First-principles data

Q: What does transition-state theory on HSE06-D3(BJ)//r2SCAN+rVV10 give for MoCl5 adsorbed on a full inhibitor layer of phenylphosphonic acid (bound by PhPO3H2 + OH* → PC6H6O3* + H2O; 3.4 per nm²) on amorphous SiO2 film surface with an areal OH density of 4.1/nm² (1.45 nm² periodic slab model) (remark: not checked against measurements; one patch of a glass that a learned potential made; the slab has a lower form; with estimated vibrations)?
A: The Arrhenius activation energy of molecular desorption (400 °C) is 0.61 eV, the log10 of the rate constant of molecular desorption in s⁻¹ (250 °C) is 10.6, the log10 of the rate constant of molecular desorption in s⁻¹ (400 °C) is 11.9 and the log10 of the rate constant of molecular desorption in s⁻¹ (550 °C) is 12.8.

Task: estimate the transition-state theory on optB88-vdW//r2SCAN+rVV10 result for bis(ethylcyclopentadienyl)ruthenium adsorbed on a full inhibitor layer of 3-hexyne (bound by hexyne → C6H9* + ½ H2; 3.2 per nm²), less one molecule per cell, on bare Ru(0001) (1.57 nm² cell) (remark: not checked against measurements; with estimated vibrations).
Answer: Arrhenius activation energy of molecular desorption (250 °C) 0.82 eV, log10 of the rate constant of molecular desorption in s⁻¹ (150 °C) 8.5, log10 of the rate constant of molecular desorption in s⁻¹ (250 °C) 10.3 and log10 of the rate constant of molecular desorption in s⁻¹ (350 °C) 11.6

Task: estimate the transition-state theory on optB88-vdW//r2SCAN+rVV10 result for trimethylamine adsorbed on amorphous Si3N4 with surface densities of 4.3 NH2 and 4.3 NH per nm² (1.16 nm² periodic slab model) (remark: not checked against measurements; one patch of a glass that a learned potential made; the slab has a lower form).
Answer: Arrhenius activation energy of molecular desorption (250 °C) 0.54 eV, log10 of the rate constant of molecular desorption in s⁻¹ (150 °C) 9.3, log10 of the rate constant of molecular desorption in s⁻¹ (250 °C) 10.6, log10 of the rate constant of molecular desorption in s⁻¹ (350 °C) 11.4 and log10 of the rate constant of molecular desorption in s⁻¹ (450 °C) 12.0

Task: estimate the transition-state theory on r2SCAN+rVV10 result for bis(ethylbenzene)molybdenum adsorbed on a full inhibitor layer of butanethiol (bound by BuSH → C4H9* + S* + ½ H2; 2.7 per nm²) on bare W(110) (1.48 nm² cell) (remark: not checked against measurements; a structure isn't fully relaxed; with estimated vibrations).
Answer: Arrhenius activation energy of molecular desorption (250 °C) 0.84 eV, log10 of the prefactor of molecular desorption in s⁻¹ (250 °C) 18.4, log10 of the rate constant of molecular desorption in s⁻¹ (150 °C) 8.4, log10 of the rate constant of molecular desorption in s⁻¹ (250 °C) 10.3 and log10 of the rate constant of molecular desorption in s⁻¹ (350 °C) 11.6